{"compound": "Sc5AlN6", "space_group": "Pmmm", "method": "r2SCAN", "remark": "doubtful", "average electron effective mass [mₑ]": 0.29}